DFT results

At the DFT (r2SCAN) level, a (10-1)-oriented surface of monoclinic Pd8LiCs15I16Cl32 (#5) shows a surface energy σ of 0.1 J m⁻².
According to r2SCAN+U, monoclinic Bi3YO6 (#13) has a K_0 of 64 GPa.
At the DFT (r2SCAN) level, tetragonal Al3Ni2Co3 (#123) shows an elastic shear modulus of 94 GPa and an elastic modulus (E) of 239 GPa.
According to DFT (r2SCAN), a (001)-oriented surface of tetragonal Cd3Zr2 (#139) has a surface energy σ of 0.9 J m⁻².